DFT results

| crystal | system | functional | remark | result |
|---|---|---|---|---|
| wurtzite-phase AlN (0001) layer between two grounded Ru (0001) contacts | 8 cation planes thick, hcp Ru strained to fit the film, abrupt single-domain model, with 1 N added for each outermost cation at its top interface, polarized away from the top interface | RPBE on r2SCAN+rVV10 geometries | not checked against measurements | out-of-plane electric field in the film (negative when opposite to the polarization) -0.3 MV/cm |
| Si0.5Ge0.5(100)-(2×1), with one H on each dimer atom | etch step H(g) → H (on its neighbour Si), with the surface's Ge-Si parted (the first reaction of H• near the Ge-Si dimer bond of (*Si)2(*SiH)GeH), near the site: one Si atom starts bonded to H at 1.49, Ge at 2.38, Ge at 2.39, Ge at 2.44 Å, 1.22 nm² cell | RPBE//r2SCAN+rVV10 | not checked against measurements; one random arrangement of the alloy | reaction energy relative to the separated reactants -1.15 eV |
| AlN | Zr_{Al}–O_{N} center, charge +1, spin 1/2, about Cs symmetry, nucleus: Zr with 4 N at 2.04 to 2.69 Å and 1 O at 2.20 Å, part of the defect and with the most spin | r2SCAN on HSE06 geometries | not checked against measurements | ⁹¹Zr quadrupole coupling constant CQ 16.9 MHz |
| an In vacancy near the interface of Al2O3 on cation-terminated In0.5Ga0.5As(001) | 3.3 Å into the In0.5Ga0.5As from interface 2, the lower cation-terminated (001) face of In0.5Ga0.5As against Al2O3, at a site bonded to 4 As | HSE | one site in one model; one charge is only metastable; the defect moves or rebonds away from this site; includes a wider rearrangement of the stack; this method missed its lab check; includes rebonding | configuration coordinate displacement ΔQ for the +1/0 transition 35.8 amu^½ Å |